* rutile SnO$_2$ (P4$_2$/mnm), yttrium-for-tin substitution (YSn), most stable geometry for each charge state: HSEsol (remark: the supercell may bias an open shell's anisotropy; not checked against measurements) P$_{min}$ (q = 0), lowest principal value of the elastic dipole tensor P$_{ij}$ (P > 0 for expansion) 12.5 eV, P$_2$ (q = 0), elastic dipole tensor eigenvalue with P$_1$ ≤ P$_2$ ≤ P$_3$ (positive for expansion) 14.1 eV, maximum eigenvalue of the elastic dipole tensor P$_{ij}$ for q = 0 (positive = expansive) 17.3 eV
* Gd-doped antipolar orthorhombic Pbca ZrO$_2$ with 6.25% Gd on the cation sites and 1.56% charge-compensating O vacancies on the O sites, Zr$_{30}$Gd$_2$O$_{63}$ SQS supercell, one configuration, matched to the polar phase's (111) plane at -2% biaxial strain, own lowest-energy orientation: HSE06 on r²SCAN+rVV10 geometries (remark: not checked against measurements; the polar phase is strongly distorted) total energy difference with respect to the Pca2_1 ferroelectric film 4.1 meV per formula unit
* MoSi$_2$, step along [1-11] on the (110) surface, C11b structure, unreconstructed, one layer high, from the vicinal (3 2 -1) surface with terraces 9.8 Å wide, third lowest-energy edge termination in PBEsol at midway chemical potentials, whose least coordinated atom is Mo with 5 neighbours, with 1 fewer Si atom per period than the crystal and its terraces would have: r²SCAN+rVV10 on rescaled PBEsol geometries (remark: this method missed its lab check) ledge energy per edge period with μ at the mean of its pure-element bounds 1559 meV, step formation energy β per unit length (chemical potentials halfway between the elemental limits) 345.4 meV/Å, E$_{step}$ per period (Mo-rich, μ_Mo = μ of pure Mo) 1192 meV, E$_{step}$ per period (Si-rich, μ_Si = μ of pure Si) 1927 meV
* single Mo adatom on diamond(111), with one H on each top C atom: PBEsol (remark: the same calculation in r2SCAN+rVV10 missed its lab check on metal adatoms; the adatom is metastable, as it's lower once it enters or rearranges the surface; it has partly or wholly broken a bond of the surface) adatom adsorption energy, E$_{ads}$ = E(slab+atom) − E(slab) − E(atom) -0.622 eV